1. breaking of the P–O linkage by H<sub>3</sub>PO<sub>4</sub> in water for phosphosilicate glass modeled as the PO(OH)<sub>2</sub>-OPO(OH)<sub>2</sub> cluster, 3 extra explicit H2O, [etchant] = 1 M, associative pathway: PBE0-D3(BJ)/SMD//B3LYP-D4 (remark: this method missed its lab check) maximum Gibbs energy rise from the reactants or any minimum to a later transition state at 25 °C 113.1 kJ mol⁻¹, log₁₀(k<sub>TST</sub>/s⁻¹) per bond (25 °C, [etchant] = 1 M) -7.0
2. H_i near the amorphous-Al<sub>2</sub>O<sub>3</sub>/β-Ga<sub>2</sub>O<sub>3</sub>(-201) heterointerface, 0.2 Å into the β-Ga2O3 from interface 1, bonded to 1 O at charge +1, bonded to 3 Al at charge -1: DFT-HSE06 (remark: one site in one model; its depth differs with its charge; this method missed its lab check) effective correlation energy U for defect charge q = 0 -3.37 eV
3. an SnS-type monolayer of PbSnSSe (Sn and Se above, Pb and S below), in a form with no polar shift, on the polar form's lattice: DFT-PBEsol (remark: not checked against measurements; it has no polar well) total-energy difference E − E(polar) 0.01 meV per 4-atom cell
4. Si<sub>4</sub>O<sub>5</sub>N<sub>2</sub> with an amorphous structure, reaction Si-O + HBr → Si-Br + H-O of one molecule with one Si-O bond, at the saddle point for cleaving one typical 1.61 Å bond of a 149° Si–O–Si bridge, attacked Si center with 3 O and 1 N ligands, leaving O linked to 2 Si: r²SCAN+rVV10 (remark: a learned potential made the glass; the attacked bond doesn't fully break) imag. freq. (rest of host fixed) 372 cm-1, distance between the attacked Si and the leaving O 1.81 Å, Si···Br separation of the attacked centre and the guest molecule's Br 2.76 Å, separation between the incoming molecule's Br and the transferred H 3.10 Å, distance between the leaving-group oxygen and the transferring hydrogen 0.98 Å